Computed values

Calculations on a neutral Pd-on-Bi antisite defect (4-fold site) in tetragonal Sr₂Pd₄GeBi₃ (space group P4̄m2) (30-atom cell) with HSE yield a DOS near E_F (about ±0.4 eV) of 0.415 states/eV per atom. Calculations on orthorhombic Pd₂AuCu₂ (space group Cmcm) with r²SCAN yield a DOS near E_F (about ±0.4 eV) of 0.503 states/eV per atom, a Voigt–Reuss–Hill shear modulus of 41.56 GPa, a Young's modulus (Voigt–Reuss–Hill average) of 115.2 GPa, a Hill-averaged Poisson ratio of 0.386, a longitudinal wave velocity of the polycrystalline aggregate of 4.206 km/s and a shear sound speed (polycrystalline) of 1.810 km/s. With BEEF-vdW, we obtain for a Sc-for-Ta substitution in orthorhombic TaNi₅ (space group Cmmm) (1 in 6) a DOS near E_F (about ±0.4 eV) of 0.945 states/eV per atom. Calculations on tetragonal TaNbSi₂P₂ (space group P4mm) with TASK yield a DOS near E_F (about ±0.4 eV) of 0.191 states/eV per atom. With r²SCAN+SOC, we obtain for a neutral Nb vacancy (next to 4 C and 2 N) in Hf4Nb2C3N3 (space group P2/m) (24-atom cell) a DOS near E_F (about ±0.4 eV) of 0.201 states/eV per atom. With GGA-PBEsol, we obtain for triclinic Hf₄Zr₂S₃ (space group P1̄) a DOS near E_F (about ±0.4 eV) of 0.408 states/eV per atom, a Voigt–Reuss–Hill shear modulus of 57.74 GPa, a Young's modulus (Voigt–Reuss–Hill average) of 152.3 GPa, a Γ-point frequency of the computational cell's topmost phonon branch of 374.0 cm-1, a formation energy referenced to the P3̄m1 phases of Zr₂S and Hf₂S of 1.303 meV per atom and a Hill-averaged Poisson ratio of 0.319. Calculations on a neutral vacancy on the Cr sublattice in cubic Cr₂Ru (space group Fd3̄m) (24-atom cell) with r²SCAN+SOC yield a DOS near E_F (about ±0.4 eV) of 0.921 states/eV per atom. With GGA-PBEsol, we obtain for Cu substituting for Co in Fe7Co2PtNi4 (space group P2/m) (1 in 4) a DOS near E_F (about ±0.4 eV) of 0.954 states/eV per atom, a degree of spin polarisation around E_F of -23.68 %, a net spin magnetisation per cell of 46.22 μ_B and a largest local magnetic moment (spin contribution) of 2.659 μ_B. Calculations on Zn substituting for Al in Nb4Al3 (space group Cmmm) (1 in 12) with r²SCAN yield a DOS near E_F (about ±0.4 eV) of 0.728 states/eV per atom. Calculations on a neutral Zn-on-Cu antisite in HfCuZn (space group P-6m2) (36-atom cell) with GGA-PBEsol yield a DOS near E_F (about ±0.4 eV) of 0.659 states/eV per atom. Calculations on tetragonal Pd₉AgBi₂ (space group P4/mmm) with r²SCAN+rVV10 yield a DOS near E_F (about ±0.4 eV) of 0.619 states/eV per atom. Calculations on N substituting for C in Ni6Zn2C (space group P4/mmm) (1 in 4) with HSEsol yield a DOS near E_F (about ±0.4 eV) of 0.271 states/eV per atom. Calculations on Sr3NiAg (space group P-1) with HSE yield a DOS near E_F (about ±0.4 eV) of 0.670 states/eV per atom. With r²SCAN, we obtain for a Sb-for-Nb substitution (site 3 of 3) in monoclinic HfNb₃CN₂ (space group C2) (1 in 15) a DOS near E_F (about ±0.4 eV) of 0.375 states/eV per atom. Calculations on tetragonal Ta₄CuGa (space group P4/mcc) with r²SCAN+SOC yield a DOS near E_F (about ±0.4 eV) of 0.695 states/eV per atom. With rev-vdW-DF2, we obtain for BaPdRhGe2 (space group I-4m2) a DOS near E_F (about ±0.4 eV) of 0.625 states/eV per atom.